| Compound | Symmetry | Method | Elastic constant (C11) [GPa] | Elastic constant (C12) [GPa] | Elastic constant (C13) [GPa] | Elastic constant (C22) [GPa] | Elastic constant (C23) [GPa] | Elastic constant (C33) [GPa] |
|---|---|---|---|---|---|---|---|---|
| Y₅PdS₄ (yttrium palladium sulfide) | C2/m, monoclinic | r2SCAN meta-GGA | 138 | 73.4 | 51.8 | 151 | 43.2 | 158 |